Calculated properties

TiSi$_4$C$_5$ (space group Imm2, No. 44); GFN1-xTB (tight binding); theoretical band gap: 0.92 eV
CuTaAl$_6$ intermetallic (space group P4/mmm, No. 123); GGA-PBEsol; phonon-limited resistivity at 300 K: 27.2 μΩ cm
LiBa$_4$CuC$_2$O$_{10}$ (space group I$\bar{4}$2m, No. 121); HSE; lowest optical phonon at the zone centre (negative if imaginary): 44.13 cm⁻¹
SnPb3O6 (space group R3); GGA-PBEsol; mean electronic relative permittivity: 6.362; long-wavelength refractive index (mean over directions): 2.522